Computed values

Q: What does DFT-PBEsol give for HfVO4 [P-421m, tetragonal] (ε_biax = +1% in the (001) plane)?
A: The calculated band gap is 0.00 eV.

Q: What does AM05 give for bct Sn [I4/mmm, tetragonal] (under uniaxial strain of -3.6% in the [100] direction, other dimensions fixed)?
A: The calculated band gap is 0.00 eV.
Experiment gives unstrained Sn (α) a band gap of 0.0 eV (0 K, direct).